{"compound": "thermal ALD of Ru on Ru(0001) from Ru(MeCp)2, then O2, then NH3", "system": "doses: 10 Pa for 2 s then 100 Pa for 10 s then 100 Pa for 10 s, with 5 s purges", "method": "a mean-field microkinetic model on optB88-vdW//rev-vdW-DF2 (worse than guessing on published processes)", "remark": "this model missed its lab check; the model has no sink for the precursor's carbon, so any that stays limits growth; self-limited growth", "net GPC (Ru, 400 °C) [atoms/nm²]": 1.8}